Calculated properties

Task: estimate the DFT (r2SCAN) result for Ru on the Al site in α-Al2O3 (space group R-3c, no. 167) (M_tot = 2 μ_B at q = -3, M_tot = 1 μ_B at q = -4, metastable state at q = -3) (remark: one charge is never the lowest (negative U); an unsure charge correction; this method missed its lab check).
Answer: transition level above valence band (-3/-4) 6.95 eV and transition level below conduction band (-3/-4) 0.20 eV

Q: What does hybrid DFT (HSE06) give for P on the N site in sinoite (Si2ON2) (remark: the host's gap may be too narrow)?
A: The transition level above valence band (+1/0) is 0.80 eV, the transition level below conduction band (+1/0) is 5.79 eV, the transition level above valence band (0/-2) is 5.72 eV and the transition level below conduction band (0/-2) is 0.88 eV.

Q: What does r2SCAN with HSE06 band edges give for interstitial Ar in ZrO2 (space group Pca21) (remark: the carriers may be the host's own; a lower state may be missing; a charge may not be stable; the host's gap may be too narrow; the carriers probably lie mostly on the host's atoms; the guest may have taken a host atom's site)?
A: The transition level above valence band (+3/+2) is 0.60 eV and the transition level below conduction band (+3/+2) is 4.90 eV.

Q: What does dielectric-dependent range-separated hybrid r2SCAN give for an adatom of Na on free-standing monolayer 2H-WSe2 (remark: depends on the cell's size; a charge is only barely stable; such values missed their lab check)?
A: The transition level above valence band (0/-1) is 2.54 eV, the transition level below conduction band (0/-1) is 0.04 eV and the transition level relative to the vacuum level (0/-1) is -3.23 eV.

Q: What does DFT (r2SCAN) give for As on the O site in monoclinic HfO2 (O site in a shell of 3 Hf, mean radius 2.08 Å, charge states +5 and +4 with net moments of 0 μB and 1 μB respectively, the +4 state being metastable) (remark: it has rearranged away from the named sites; one charge is never the lowest (negative U); this method missed its lab check)?
A: The transition level above valence band (+5/+4) is 1.82 eV and the transition level below conduction band (+5/+4) is 2.77 eV.

Task: estimate the DD-RSH-CAM result for interstitial As in 3C-SiC (space group F-43m) (remark: a lower state may be missing; a less sure level; the guest may have taken a host atom's site; this method missed its lab check).
Answer: transition level above valence band (+2/+1) 1.32 eV, transition level below conduction band (+2/+1) 1.12 eV, transition level above valence band (+1/0) 2.41 eV and transition level below conduction band (+1/0) 0.04 eV

Task: estimate the G₀W₀@r2SCAN + r2SCAN+rVV10 relaxation energies result for Er on the Mo site in molybdenite (MoS2) (space group P63/mmc, no. 194) (remark: the carriers may be the host's own; a doubtful quasiparticle; not converged with the cell's size; not checked against measurements; 4f levels left out).
Answer: transition level above valence band (0/-1) 0.16 eV

Task: estimate the DD-RSH-CAM result for Fe on the Ge site in zinc-blende Ge0.5Si0.5 (remark: may be too deep; less sure for a partly filled d or f shell; a less sure level; this method missed its lab check).
Answer: transition level above valence band (0/-1) 0.71 eV and transition level below conduction band (0/-1) 0.30 eV

Task: estimate the r2SCAN with HSE06 band edges result for interstitial O in GaAl7N8 (space group Cm) (an ordered alloy) (remark: a lower state may be missing; the host's gap may be too narrow).
Answer: transition level above valence band (+1/0) 1.12 eV, transition level below conduction band (+1/0) 4.11 eV, transition level above valence band (0/-2) 3.23 eV and transition level below conduction band (0/-2) 2.00 eV

Task: estimate the hybrid DFT (HSE06) result for Pd on Mg's site in MgO (space group Fm-3m) (in its lowest form at each charge) (remark: not checked against measurements).
Answer: transition level above valence band (+1/0) 2.24 eV, pressure coefficient of the transition level's height above the valence band (+1/0) 13 meV/GPa and pressure coefficient of the transition level's depth below the conduction band (+1/0) 52 meV/GPa

Task: estimate the r2SCAN with HSE06 band edges + a polaron self-interaction correction result for interstitial Na in HfZrO4 (space group Cmmm) (remark: the carriers may be the host's own; a lower state may be missing; the host's gap may be too narrow; the carriers probably lie mostly on the host's atoms).
Answer: transition level above valence band (+1/0) 4.73 eV and transition level below conduction band (+1/0) 0.56 eV

Task: estimate the DD-r2SCAN result for a pair made of a substitutional Al impurity and a substitutional In impurity in Si-I (lowest-energy structure taken separately for each charge) (remark: the pair may not be bound).
Answer: transition level above valence band (-1/-2) 1.12 eV, pressure coefficient of the transition level's height above the valence band (-1/-2) -2 meV/GPa and pressure coefficient of the transition level's depth below the conduction band (-1/-2) -15 meV/GPa